First-principles data

compound & space group & theory & remark & E_form [eV per atom] \\
\hline
rhombohedral Sb₁₀Se₃ & No. 166 & r²SCAN+rVV10 & doubtful: it includes the strain energy of another functional's geometry & -0.09 \\
orthorhombic CaCo₂O₄ & No. 59 & PBE & - & -1.65 \\
Au3Cu5Sn8 & Pm & BLYP & doubtful: it includes the strain energy of another functional's geometry & 0.08 \\
Sn4S2SeTe & C2/m & MS2 & doubtful: it includes the strain energy of another functional's geometry & -0.34 \\
trigonal Mg₆S₃SeTe₂ & No. 156 & LDA & doubtful: it includes the strain energy of another functional's geometry & -1.14 \\
monoclinic Pt₃NiGeSi₃ & No. 6 & LDA & doubtful: it includes the strain energy of another functional's geometry & -0.62 \\
WSTe & P63mc & LDA & - & -0.53 \\
monoclinic Sc₄YInN₆ & No. 6 & MACE-MPA-0 (machine-learned potential) & - & -1.53 \\